Calculated properties

At the r2SCAN+rVV10 level, a free-standing (-111) slab of monoclinic (P21/c) HfO2 with 6 cation layers (2×1 in-plane supercell, bare slab, 2 Y replacing Hf plus 1 O vacancy in a 87 Å² cell, dopants in the topmost cation layer) (remark: this method missed its lab check) shows a segregation energy ΔE_seg (zero for Y at the film centre, negative = more stable) of -1.350 eV per Y.